NpCoRbN3 in P-1, neptunium-237 Mössbauer spectra by r2SCAN meta-GGA → Np IS vs. NpAl2 -30 mm/s
ZrNp3Rb3Se8 in R-3m, neptunium-237 Mössbauer spectra by r2SCAN+rVV10 → Np IS vs. NpAl2 23 mm/s
NpY3Cs4Se8 in R-3m, neptunium-237 Mössbauer spectra by r2SCAN+rVV10 → Np IS vs. NpAl2 23 mm/s
W3NpK2O12 in R-3m, neptunium-237 Mössbauer spectra by r2SCAN meta-GGA → Np IS vs. NpAl2 -12 mm/s
K3NpO6 in P21/c, neptunium-237 Mössbauer spectra by r2SCAN meta-GGA → Np IS vs. NpAl2 -76 mm/s, Np Mössbauer quadrupole coupling constant e²qQ 129.02 mm/s, principal EFG component V_zz at the Np site 65.9 ×10²¹ V/m², η_Q(Np) 0.86
NpKRb2O5 in Immm, neptunium-237 Mössbauer spectra by r2SCAN meta-GGA → Np IS vs. NpAl2 -82 mm/s, Np Mössbauer quadrupole coupling constant e²qQ -94.35 mm/s, principal EFG component V_zz at the Np site -48.2 ×10²¹ V/m², η_Q(Np) 0.08
ordered Rb1.5K0.5NpTe3 in C2/m, neptunium-237 Mössbauer spectra by r2SCAN+rVV10 → Np IS vs. NpAl2 5 mm/s
Np2PbO8 in C2/m, neptunium-237 Mössbauer spectra by r2SCAN meta-GGA → Np IS vs. NpAl2 -71 mm/s, Np Mössbauer quadrupole coupling constant e²qQ -220.90 mm/s, principal EFG component V_zz at the Np site -113 ×10²¹ V/m², η_Q(Np) 0.96
NpLuO3 in Pnma, neptunium-237 Mössbauer spectra by r2SCAN meta-GGA → Np IS vs. NpAl2 27 mm/s
Li3CuNp2S6 in C2/m, 237Np Mössbauer spectrum by r2SCAN meta-GGA → Np IS vs. NpAl2 -2 mm/s
NpPaK2N4 in P2/m, neptunium-237 Mössbauer spectra by r2SCAN meta-GGA → Np IS vs. NpAl2 -25 mm/s
VNp2Cs2Se6 in C2/m, neptunium-237 Mössbauer spectra by r2SCAN+rVV10 → Np IS vs. NpAl2 1 mm/s